First-principles data

* monoclinic In<sub>3</sub>Sn<sub>2</sub>GeTe<sub>6</sub> [C2/m]: r2SCAN+rVV10 Te 5p-band center vs. E<sub>F</sub> (occupied states) -3.13 eV
* Ca3Si4 [Immm]: r²SCAN mean Bader atomic volume of calcium 14.7 Å³, mean Bader atomic volume of silicon 28.0 Å³
* BiTaO4 [Cm]: r²SCAN c-axis hole mass m<sub>h</sub>,c 0.94 mₑ, effective mass of holes normal to the (100) plane 3.3 mₑ, hole effective mass along the b axis 5.9 mₑ
* cubic PrMg [Pm-3m]: r²SCAN wavelength of the dip in R(λ) 400 nm, reflectance at the dip minimum 51 %
* orthorhombic ordered La<sub>2</sub>In<sub>0.75</sub>Ga<sub>0.25</sub> [Cmc2<sub>1</sub>]: r²SCAN minimum lanthanum–gallium bond distance d<sub>min</sub> 3.15 Å, minimum lanthanum–indium bond distance d<sub>min</sub> 3.27 Å
* tetragonal LaCu<sub>2</sub>Ga<sub>2</sub> [I4/mmm]: r²SCAN occupation n_4s per Ga atom 1.2, Ga 4s-band center vs. E<sub>F</sub> (occupied states) -6.24 eV, occupation n_4p per Ga atom 2.3, Ga 4p-band center vs. E<sub>F</sub> (occupied states) -2.80 eV
* monoclinic Ba<sub>3</sub>MgMo<sub>2</sub>O<sub>9</sub> [C2]: r2SCAN+U elastic stiffness C44 76.2 GPa, elastic stiffness C55 73.2 GPa, elastic stiffness C66 80.8 GPa, elastic stiffness C15 11.6 GPa, elastic stiffness C25 -8.3 GPa, elastic stiffness C35 4.0 GPa
* C6H9F6NdO9 [P-1]: r2SCAN+rVV10 Pugh's ductility index (B/G) 2.31, longitudinal sound velocity 3.73 km/s, v<sub>t</sub> 1.95 km/s, average sound velocity 2.19 km/s, Debye temperature θ<sub>D</sub> 300 K, κ<sub>ph</sub>,min 0.90 W/m·K
* tetragonal Cs<sub>2</sub>TlPaF<sub>8</sub> [I-4m2]: r²SCAN occupation n_5p per Cs atom 5.9, DOS-weighted average of E − E<sub>VBM</sub> over occupied Cs 5p states -4.94 eV, occupation n_6s per Tl atom 1.9, DOS-weighted average of E − E<sub>VBM</sub> over occupied Tl 6s states -1.43 eV, occupation n_6p per Tl atom 0.3, DOS-weighted average of E − E<sub>VBM</sub> over occupied Tl 6p states -2.53 eV
* monoclinic KTaS<sub>4</sub> [C2/c]: r2SCAN+rVV10 Ta NQCC (absolute value) 1569 MHz, highest NQR transition frequency for Ta 308 MHz
* tetragonal CuAu<sub>5</sub>Si [P4/mmm]: r²SCAN optical absorption per unit volume of a small spherical particle in water between 400 and 700 nm 26 μm²/μm³, optical absorption per unit volume of a small spherical particle in water between 700 and 1350 nm 2.3 μm²/μm³
* LaSbS2Br2 [P21/c]: HSE computed direct band gap 3.04 eV, computed band gap including spin-orbit coupling 2.92 eV, computed min. direct gap (incl. SOC) 2.97 eV
* trigonal BiGaV<sub>2</sub>O<sub>8</sub> [P-3m1]: r²SCAN enthalpy of formation -2.15 eV atom⁻¹
* K2Ni2CrSe4 [C2/m]: r²SCAN minimum nickel–selenium bond distance d<sub>min</sub> 2.39 Å, minimum chromium–selenium bond distance d<sub>min</sub> 2.58 Å, minimum potassium–selenium bond distance d<sub>min</sub> 3.32 Å
* tetragonal Nd<sub>2</sub>OsO<sub>5</sub> [I4/m]: r²SCAN V/N 14.4 Å³/atom
* trigonal EuY<sub>2</sub>Se<sub>3</sub> [P-3m1]: r2SCAN+rVV10 enthalpy of formation -2.16 eV atom⁻¹
* orthorhombic Hf<sub>2</sub>TaNbGe<sub>2</sub> [Immm]: r²SCAN occupation n_5d per Hf atom 3.1, Hf 5d-band center vs. E<sub>F</sub> (occupied states) -2.10 eV, occupation n_5d per Ta atom 4.0, Ta 5d-band center vs. E<sub>F</sub> (occupied states) -2.21 eV, occupation n_4d per Nb atom 4.4, Nb 4d-band center vs. E<sub>F</sub> (occupied states) -2.18 eV
* hexagonal Ti<sub>4</sub>SnPN<sub>2</sub> [P-6m2]: r²SCAN mean Bader atomic volume of titanium 9.3 Å³, mean Bader atomic volume of tin 25.5 Å³, mean Bader atomic volume of phosphorus 19.0 Å³, mean Bader atomic volume of nitrogen 12.1 Å³
* orthorhombic Sr<sub>2</sub>PtRhN<sub>2</sub> [Pmmm]: r²SCAN maximum ρλ over the transport axes 249 ×10⁻¹⁶ Ω m²
* CaYPdGa [F-43m]: r²SCAN L* value 63, CIE 1976 a* coordinate -2, b* value -8, CIELAB chroma 8
* tetragonal MnPd<sub>6</sub>Al [P4/mmm]: r²SCAN bulk elastic modulus 171 GPa
* orthorhombic CuSnAs<sub>2</sub> [Pmn2<sub>1</sub>]: HSE computed band gap including spin-orbit coupling 0.00 eV
* monoclinic BaAgZnF<sub>6</sub> [C2]: r²SCAN modulus of elasticity in shear 11.4 GPa, modulus of elasticity in tension 32.0 GPa, Poisson ratio (ν) 0.40, ρ 4.66 g/cm³, modulus of hydrostatic compression 54.8 GPa, A^U 11
* tetragonal Mg<sub>4</sub>Cu<sub>3</sub>Au [P4/mmm]: r²SCAN optical absorption per unit volume of a small spherical particle in water between 400 and 700 nm 11 μm²/μm³, optical absorption per unit volume of a small spherical particle in water between 700 and 1350 nm 2.4 μm²/μm³
* tetragonal Nb<sub>6</sub>WPt [I4/mmm]: r²SCAN optical absorption per unit volume of a small spherical particle in water between 400 and 700 nm 12 μm²/μm³, optical absorption per unit volume of a small spherical particle in water between 700 and 1350 nm 3.0 μm²/μm³
* orthorhombic La<sub>8</sub>AgAl<sub>2</sub> [Immm]: r²SCAN La 5d projected DOS at the Fermi level (states/eV per La atom) 1.22, La 4f projected DOS at the Fermi level (states/eV per La atom) 0.13, Ag 4d projected DOS at the Fermi level (states/eV per Ag atom) 0.068, Al 3p projected DOS at the Fermi level (states/eV per Al atom) 0.37
* tetragonal YPd<sub>2</sub>Au<sub>4</sub> [I4/mmm]: r²SCAN mean interband ε″ (800–2500 nm) 47
* tetragonal MgMnCu<sub>4</sub>Al<sub>2</sub> [I4<sub>1</sub>/amd]: r²SCAN minimum manganese–copper bond distance d<sub>min</sub> 2.56 Å, minimum copper–aluminum bond distance d<sub>min</sub> 2.57 Å, minimum magnesium–copper bond distance d<sub>min</sub> 2.62 Å
* hexagonal V<sub>4</sub>GaSiC<sub>2</sub> [P-6m2]: r²SCAN occupation n_3p per Si atom 2.9, Si 3p-band center vs. E<sub>F</sub> (occupied states) -4.08 eV, occupation n_2p per C atom 3.3, C 2p-band center vs. E<sub>F</sub> (occupied states) -4.66 eV
* triclinic C<sub>14</sub>H<sub>12</sub>O<sub>2</sub>S<sub>2</sub> [P-1]: r2SCAN+rVV10 energy spacing of the two uppermost valence bands 0.00 eV
* tetragonal SrCu<sub>2</sub>Sb<sub>2</sub> [I4/mmm]: r²SCAN Im ε<sub>inter</sub> at ħω = 3 eV 14, Im ε<sub>inter</sub> at ħω = 5 eV 6.9
* monoclinic Ba<sub>2</sub>CeThN<sub>4</sub> [P2/m]: r²SCAN energy spacing of the two uppermost valence bands 0.00 eV